Calculated properties

ωB97X-D3(BJ) gives the gas-phase ligand exchange IrCl(CO)3 + SiH3N(CH3)2 → Ir(N(CH3)2)(CO)3 + SiH3Cl a first reactant's reacting Ir–Cl bond length of 2.33 Å, a Mayer bond order in reactant 1 of the Ir–Cl bond involved in the reaction of 0.75, a Hirshfeld charge of Ir in the first reactant of 0.00 e, an internuclear distance of the reacting Si–N bond in the second reactant of 1.72 Å, a second-reactant Mayer bond order for the Si–N bond that undergoes reaction of 1.11 and a Hirshfeld atomic charge q(Si) in the second reactant of 0.34 e.